r2SCAN run on ordered W₀.₅Mo₀.₅Pt in #25, Cr_Mo, 1 out of 8 finished: DOS near E_F (about ±0.4 eV) = 0.604 states/eV per atom